Simulation summary

According to r²SCAN, the (001) surface of Cu2Al (I41/amd) (5.6 Å film) has a surface energy γ of 1.62 J m-2.

At the HSE level, a (110)-oriented AuZn2Ga surface (P4/mmm) (thickness t = 9.8 Å) (remark: doubtful: it includes the strain energy of another functional's geometry) shows a surface energy γ of 0.40 J m-2.

According to GGA-PBEsol, a (11-20)-oriented BaPt2In surface (R-3m) (thickness t = 4.6 Å) has a surface energy γ of 0.96 J m-2.

According to r²SCAN, a (100)-oriented Ag4Al5 surface (P-1) (thickness t = 12.1 Å) has a surface energy γ of 1.01 J m-2.

At the GGA-PBEsol level, a (100)-oriented LaTl5S4 surface (C2/m) (thickness t = 16.6 Å) shows a surface energy γ of 0.10 J m-2.

According to r²SCAN, a (100)-oriented YMn2B2 surface (I4/mmm) (thickness t = 6.9 Å) (remark: doubtful: it includes the strain energy of another functional's geometry) has a surface energy γ of 1.98 J m-2.

At the PET-OMat-S (machine-learned potential) level, a (001)-oriented KAuS3 surface (C2/c) (thickness t = 3.4 Å) shows a surface energy γ of 0.08 J m-2.

According to HSE, a (100)-oriented V2RhGa surface (I4/mmm) (thickness t = 4.1 Å) (remark: doubtful: it includes the strain energy of another functional's geometry) has a surface energy γ of 2.24 J m-2.

At the r2SCAN+rVV10 level, a (11-20)-oriented FePd3 surface (R-3m) (thickness t = 4.1 Å) shows a surface energy γ of 2.12 J m-2.

At the r²SCAN level, a (110)-oriented HfPd2Cu surface (P4/mmm) (thickness t = 7.1 Å) shows a surface energy γ of 1.52 J m-2.

According to r²SCAN, a (10-10)-oriented YZn2Ga surface (P6_3/mmc) (thickness t = 11.1 Å) has a surface energy γ of 1.39 J m-2.

At the HSE level, the (110) surface of AgSn (I4/m) (22.5 Å film) (remark: doubtful: it includes the strain energy of another functional's geometry) shows a surface energy γ of 0.38 J m-2.

At the r²SCAN level, the (100) surface of PdAuSn6Sb2 (C2) (11.6 Å film) (remark: doubtful: the cells may differ in a second way, such as a distortion that only some of them made, so their differences needn't come from the stated change) shows a surface energy γ of 0.33 J m-2.

At the r²SCAN level, a (010)-oriented Sr3SeTe2 surface (Immm) (thickness t = 13.0 Å) shows a surface energy γ of 0.34 J m-2.

According to r²SCAN, a (001)-oriented Sc4CSn2 surface (I4/mmm) (thickness t = 22.2 Å) has a surface energy γ of 0.66 J m-2.

According to r²SCAN, a (100)-oriented LaCoIrGe2 surface (I-4m2) (thickness t = 8.2 Å) has a surface energy γ of 1.43 J m-2.

According to HSE12s, a (100)-oriented K2NaTiOF5 surface (I4mm) (thickness t = 5.9 Å) (remark: doubtful: it includes the strain energy of another functional's geometry) has a surface energy γ of 0.39 J m-2.

At the PET-OMat-S (machine-learned potential) level, a (010)-oriented ordered Cd0.5Zn0.5S surface (Pmc2_1) (thickness t = 20.6 Å) shows a surface energy γ of 0.36 J m-2.

At the PBEsol+D3(BJ) level, the (11-20) surface of Mg2HgZnS4 (P3m1) (6.0 Å film) (remark: doubtful: it includes the strain energy of another functional's geometry) shows a surface energy γ of 0.76 J m-2.

According to rev-vdW-DF2, a (010)-oriented Cu2HgGeS3Te surface (Cm) (thickness t = 7.9 Å) (remark: doubtful: it includes the strain energy of another functional's geometry) has a surface energy γ of 0.45 J m-2.

At the r²SCAN level, a (0001)-oriented RhCo3 surface (P6_3/mmc) (thickness t = 4.1 Å) shows a surface energy γ of 2.10 J m-2.

At the vdW-DF3-opt1 level, a (110)-oriented MgTaIr2 surface (P4/mmm) (thickness t = 6.3 Å) (remark: doubtful: it includes the strain energy of another functional's geometry) shows a surface energy γ of 2.39 J m-2.

According to HSE, a (110)-oriented RhAuGa3 surface (C2/m) (thickness t = 4.4 Å) (remark: doubtful: it includes the strain energy of another functional's geometry) has a surface energy γ of 0.89 J m-2.

According to r2SCAN+D3(BJ)-ATM, a (100)-oriented CaPt2GaSi surface (P4/nmm) (thickness t = 4.1 Å) has a surface energy γ of 1.29 J m-2.

According to HSE, a (001)-oriented YAl surface (Cmcm) (thickness t = 11.0 Å) (remark: doubtful: it includes the strain energy of another functional's geometry) has a surface energy γ of 1.16 J m-2.

At the r2SCAN+D3(BJ) level, the (100) surface of KCaAs (P4/nmm) (7.6 Å film) (remark: doubtful: it includes the strain energy of another functional's geometry) shows a surface energy γ of 0.64 J m-2.

According to r²SCAN, the (010) surface of InAlBSb3 (Imm2) (6.2 Å film) has a surface energy γ of 0.57 J m-2.

According to HSE, a (010)-oriented La2FeCoCGe2 surface (Cm) (thickness t = 6.0 Å) (remark: doubtful: it includes the strain energy of another functional's geometry) has a surface energy γ of 1.69 J m-2.

At the HSE level, the (110) surface of Ba2CaSeO6 (Fm-3m) (5.8 Å film) shows a surface energy γ of 1.19 J m-2.

According to HISS, a (001)-oriented Co2Pt2Ni5 surface (C2/m) (thickness t = 10.8 Å) (remark: doubtful: it includes the strain energy of another functional's geometry) has a surface energy γ of 1.50 J m-2.

According to GGA-PBEsol, a (100)-oriented TaMo2B2 surface (P4/mbm) (thickness t = 9.1 Å) has a surface energy γ of 3.29 J m-2.

According to GGA-PBEsol, a (11-20)-oriented SrAgCu2 surface (R3m) (thickness t = 4.3 Å) has a surface energy γ of 0.93 J m-2.